Pd6Ag5Bi (Cmmm), (010) surface, 6.2 Å film
functional: DFT (PBEsol)
remark: doubtful
D(E) averaged from about 0.2 eV below to about 0.2 eV above EF: 0.295 states/eV per atom

Ca2BiSb (R3m), (11-20) face, t_film = 7.3 Å
functional: DFT (LDA)
D(E) averaged from about 0.2 eV below to about 0.2 eV above EF: 0.371 states/eV per atom

NpB12 (neptunium dodecaboride) (Fm-3m), (001) face, t_film = 3.7 Å
functional: DFT (r2SCAN)
D(E) averaged from about 0.2 eV below to about 0.2 eV above EF: 0.400 states/eV per atom
spin polarization near the Fermi level: 30.47 %
largest on-site spin moment: 3.378 μ_B

BaSn2Ge2 (I4/mmm), (100) face, t_film = 4.9 Å
functional: hybrid DFT (HSE06)
D(E) averaged from about 0.2 eV below to about 0.2 eV above EF: 0.424 states/eV per atom

Au4Ag4Sn (I4/mmm), (110) surface, 12.6 Å film
functional: DFT (PBEsol)
remark: doubtful
D(E) averaged from about 0.2 eV below to about 0.2 eV above EF: 0.264 states/eV per atom

YGeBi (Cmcm), (001) face, t_film = 10.4 Å
functional: vdW-DF-cx
D(E) averaged from about 0.2 eV below to about 0.2 eV above EF: 0.458 states/eV per atom

Fe2Ni3Cu (P4/mmm), (101) face, t_film = 12.1 Å
functional: DFT (PBEsol)
D(E) averaged from about 0.2 eV below to about 0.2 eV above EF: 0.817 states/eV per atom
spin polarization near the Fermi level: -50.55 %
largest on-site spin moment: 2.867 μ_B

Fe3Ni (R-3m), (0001) face, t_film = 4.0 Å
functional: DFT (r2SCAN)
D(E) averaged from about 0.2 eV below to about 0.2 eV above EF: 0.639 states/eV per atom
spin polarization near the Fermi level: -57.08 %
largest on-site spin moment: 3.099 μ_B

1T-niobium ditelluride (P-3m1), two-dimensional crystal, 2-layer-thick film
functional: r²SCAN+D3(BJ)
D(E) averaged from about 0.2 eV below to about 0.2 eV above EF: 0.599 states/eV per atom

ZrNbN (P4/nmm)
functional: r²SCAN+rVV10
D(E) averaged from about 0.2 eV below to about 0.2 eV above EF: 0.472 states/eV per atom

MgTi4O8 (F-43m), (001) face, t_film = 4.2 Å
functional: hybrid DFT (HSE06)
D(E) averaged from about 0.2 eV below to about 0.2 eV above EF: 0.105 states/eV per atom

BaAgSn (P4/nmm), (100) surface, 9.7 Å film
functional: hybrid DFT (HSE06)
D(E) averaged from about 0.2 eV below to about 0.2 eV above EF: 0.592 states/eV per atom

Ti3W3Al2 (R32), (10-10) face, t_film = 4.1 Å
functional: optB88-vdW
D(E) averaged from about 0.2 eV below to about 0.2 eV above EF: 0.985 states/eV per atom

W2P3 (C2/m), (001) surface, 7.6 Å film
functional: DFT (r2SCAN)
D(E) averaged from about 0.2 eV below to about 0.2 eV above EF: 0.583 states/eV per atom

LaGa3 (C2/m), (010) face, t_film = 10.6 Å
functional: r²SCAN+SOC
D(E) averaged from about 0.2 eV below to about 0.2 eV above EF: 0.375 states/eV per atom

Ti2Nb2C3 (C2/m), (001) surface, 10.5 Å film
functional: DFT (r2SCAN)
D(E) averaged from about 0.2 eV below to about 0.2 eV above EF: 0.595 states/eV per atom